Simulation summary

With r2SCAN molecular dynamics, we obtain for one impact of a neutral 25 eV F atom on Si(100)-(2×1), with one F on each dimer atom (incident along the normal, on a line that passes 1.31 Å from Si 2.5 Å below the top and 0.63 Å from Si 3.9 Å below the top, slab at 0 K) (remark: the slab is thin for this impact; one trajectory, not a mean) a residual kinetic energy of the retained atoms when the run ends at 552 fs of 2.55 eV, a potential-energy increase ΔE_p in the final frame, at 552 fs of 9.37 eV and an accumulated damping loss E_damp to the surrounding solid at the last time step (t = 552 fs) of 7.69 eV. With r2SCAN molecular dynamics, we obtain for one impact of a neutral 35 eV Ar atom on amorphous Al2O3 bearing F, in a rearranged configuration (incident along the surface normal, aim point 0.1 Å from the topmost Al, trajectory 0.84 Å from F (1.3 Å above the top) and 0.10 Å from a top Al, T = 0 K) (remark: one trajectory, not a mean; a learned potential made the glass) a residual kinetic energy of the retained atoms when the run ends at 282 fs of 10.21 eV, a potential-energy increase ΔE_p in the final frame, at 282 fs of 12.86 eV and an accumulated damping loss E_damp to the surrounding solid at the last time step (t = 282 fs) of 10.76 eV.